Computed values

RPBE run on regular Zn-O bond near the a-SiO2/a-InGaZnO4 interface, 0.6 Å into the amorphous SiO2 from interface 1, total charge 0, reaction: Zn-O + H2O → Zn-OH + H-O (remark: one path at one site in one model; the bonds that change differ from those named; not checked against measurements) finished: activation energy of the forward reaction = 2.54 eV, reverse barrier = 0.18 eV, ΔE_rxn = 2.36 eV